Computed values

K1 Li2 Nb1 S4 (I-42m, tetragonal) by r2SCAN+rVV10 => electron DOS mass 1.98 mₑ, hole DOS mass 2.39 mₑ, smallest splitting between the lowest and next conduction bands near the conduction band minimum 0.06 eV, smallest principal value of the conduction-band effective mass tensor 1.06 mₑ, largest principal value of the conduction-band effective mass tensor 2.85 mₑ, energy separation between the CBM and the opposite-spin conduction band edge 0.00 eV
B3 BeTe by r2SCAN+rVV10 => electron DOS mass 1.02 mₑ, hole DOS mass 1.39 mₑ, smallest splitting between the lowest and next conduction bands near the conduction band minimum 0.66 eV, smallest principal value of the conduction-band effective mass tensor 0.37 mₑ, largest principal value of the conduction-band effective mass tensor 0.37 mₑ, energy separation between the CBM and the opposite-spin conduction band edge 0.00 eV
DyAg3Te3 (R-3) by r2SCAN+rVV10 => electron DOS mass 0.27 mₑ, hole DOS mass 0.85 mₑ, smallest splitting between the lowest and next conduction bands near the conduction band minimum 0.49 eV, smallest principal value of the conduction-band effective mass tensor 0.13 mₑ, largest principal value of the conduction-band effective mass tensor 0.47 mₑ, energy separation between the CBM and the opposite-spin conduction band edge 0.00 eV
Cd1 Cl2 (P4_2/mnm, tetragonal) by r2SCAN+rVV10 => electron DOS mass 0.33 mₑ, hole DOS mass 3.51 mₑ, smallest splitting between the lowest and next conduction bands near the conduction band minimum 3.05 eV, smallest principal value of the conduction-band effective mass tensor 0.31 mₑ, largest principal value of the conduction-band effective mass tensor 0.35 mₑ, energy separation between the CBM and the opposite-spin conduction band edge 0.00 eV